Simulation summary

compound; symmetry; functional; remark; ΔH_f [eV atom⁻¹]
LaYGa2Zn2; #164; BLYP; doubtful: it includes the strain energy of another functional's geometry; -0.51
Cs5AuI4; #139; PET-OMat-S (machine-learned potential); -; -1.40
Ba2SrTl2AsP3; #8; DFT (LDA); doubtful: it includes the strain energy of another functional's geometry; -0.69
RbKCd2Sb2; P-3m1; optB88-vdW; doubtful: it includes the strain energy of another functional's geometry; -0.45